DFT results

formula; space group; system; method; remark; calculated lowest direct bandgap [eV]; observed
PbClI; P3m1; sheet, 4 layers; HSE12; -; 3.588; -
MoWS2Te2; Pm; nanosheet, 3 monolayers; HSE; doubtful; 0.437; -
CuKO2(100); Cmcm; film thickness 8.9 Å; GGA-PBEsol; -; 0.762; -
YInO3; Pnma; (100) surface, 11.6 Å film; r²SCAN+rVV10; -; 2.470; -
AlCdCuS3; Cm; -; HSE; -; 1.941; -
ZrMgN2(110); I41/amd; film thickness 14.1 Å; HISS; -; 2.384; -
LiScI4; C2/m; sheet, 4 layers; LDA; -; 1.454; -
CdI2-type CaI2; P-3m1; nanosheet, 1-layer-thick film; r²SCAN+D3(BJ); -; 4.939; -
HgSe; Pnma; sheet, 2 layers; HLE16; -; 1.498; bulk HgSe (F-43m): band gap = 0.0 eV (zero-gap material)
ZnBeTe2(11-20); P3m1; film thickness 4.1 Å; r²SCAN; -; 3.267; -
Zn3CdSe2Te2(11-20); R3m; film thickness 6.3 Å; HISS; -; 2.882; -
AgNCO; P21/m; sheet, 2 layers; rVV10; -; 3.165; -